Crystal	Space group	System	Theory	Volume [Å³ per atom]
trigonal VLiNaF$_{6}$	P312, no. 149	-	OFR2	11.1
monoclinic Nb$_{2}$Ru$_{2}$C$_{3}$	C2/m, no. 12	-	MACE-MPA-0 (machine-learned potential)	11.8
rhombohedral VHfTi$_{2}$N$_{4}$	R3m, no. 160	+1.5% biaxial strain in the (0001) plane	mBEEF	9.9
monoclinic Al$_{6}$Nb	C2/m, no. 12	-0.8% uniaxial strain along [001]	HSE06	16.5